Computed values

monoclinic RbSc₅Te₈ (space group C2/m); r2SCAN0; theoretical smallest direct gap: 2.179 eV
orthorhombic CsPo (space group Pbam), (001) in-plane biaxial strain of +3%; TASK; theoretical smallest direct gap: 1.509 eV